{"compound": "2H-WSe2", "system": "complex formed by Se-site O and a W vacancy, 2H, expt. lattice constants, q = -1, Cs defect symmetry", "method": "DFT (r2SCAN)", "remark": "the ground state's spin is unsure", "⟨d(O–W)⟩ over 2 W neighbors of the defect O [Å]": 1.952, "total spin moment m_spin [μB]": 1}